{"compound": "tetragonal AlLuZnSe4", "space_group": "I-4, tetragonal", "system": "at 4 gigapascals", "method": "hybrid DFT (HSE06)", "calculated smallest direct gap [eV]": 2.791, "median energy of the optical transitions [eV]": 5.589}
{"compound": "orthorhombic InAuCa", "space_group": "Pnma, orthorhombic", "system": "at 1 gigapascals", "method": "DFT (r2SCAN)", "density of states within about 0.4 eV of the Fermi level [states/eV per atom]": 0.415}
{"compound": "cubic PdSe2", "space_group": "Fd-3m, cubic", "method": "DFT (LDA)", "remark": "doubtful: it includes the strain energy of another functional's geometry", "energy relative to the Pnnm structure [meV/atom]": 35.92}
{"compound": "monoclinic PbMg3SrN4", "space_group": "Cm, monoclinic", "system": "under uniaxial strain of +3% in the [001] direction, other dimensions fixed", "method": "TM", "calculated smallest direct gap [eV]": 0.412}
{"compound": "Co2FeNiS6", "space_group": "R3", "system": "-0.75% uniaxial strain along [0001]", "method": "SevenNet-l3i5 (machine-learned potential)", "energy relative to the unstrained cell [meV/atom]": 0.092, "uniaxial stress, positive in tension [GPa]": -0.267}
{"compound": "HfGa2-type Al2Ti", "system": "biaxially strained by +2% in the (001) plane", "method": "DFT (r2SCAN)", "strain normal to the (001) plane [%]": -1.169}
{"compound": "tetragonal PbCo2Mg2", "space_group": "P4/mbm, tetragonal", "method": "DFT-PBEsol", "bulk modulus [GPa]": 86}
{"compound": "tetragonal PdPt2Ni2Ru", "space_group": "P4/mmm, tetragonal", "method": "hybrid DFT (HSE06)", "net moment [μB per atom]": 0.6}